| Compound | System | Functional | Remark | Hydrogen absorption energy E_abs referenced to gas-phase 1/2 H2 (negative values are exothermic) [eV] | ΔE vs. H(ads) [eV] |
|---|---|---|---|---|---|
| subsurface H interstitial in Mo(111) | 1.9 H atoms/nm², most stable site up to 2.15 Å deep | BEEF-vdW on rescaled rev-vdW-DF2 geometries | the same calculation in rev-vdW-DF2 missed its lab check on pure metals | 0.68 | 1.15 |